* α-quartz SiO2, substitutional carbon on the silicon site adjacent to substitutional gallium on the silicon site, q = -1, point group C1: RPBE at r2SCAN's lattice d_min(C–O) at the defect 1.340 Å
* Re on Mo's site beside a vacancy of Se in free-standing monolayer 2H-MoSe2: rev-vdW-DF2 (remark: such values missed their lab check) donor level (+1/0) above E_v 0.37 eV, donor level (+1/0) below E_c 1.12 eV, (+1/0) charge transition level relative to the vacuum level -5.16 eV, acceptor level (0/-1) above E_v 1.40 eV, acceptor level (0/-1) below E_c 0.09 eV, (0/-1) charge transition level relative to the vacuum level -4.13 eV
* reaction cyclo[CH2CH2CH2CH2CH]* → cyclo[CH2CH2CH2CHCH]* + H* on Ni/Si-terminated NiSi(010) (axes b < a < c): rev-vdW-DF2 (remark: not checked against measurements) energy change of the surface reaction, each species adsorbed on its own -0.48 eV
* gas-phase reaction TiI4 + NH3 → TiI3(NH2) + HI: ωB97M(2)//PBE0-D3(BJ) (remark: not checked against measurements) reaction enthalpy change, ΔH_rxn (298 K) 76.0 kJ/mol